Q: What does LDA give for In3AlN4 (P3m1) (on the lattice of Ga3AlN4)?
A: The calculated minimum direct band gap is 0.869 eV.

Task: estimate the EAM (force field) result for trigonal Co$_3$CuNi$_4$ (P3m1) (remark: without LO-TO splitting).
Answer: highest Γ-point phonon frequency 310 1/cm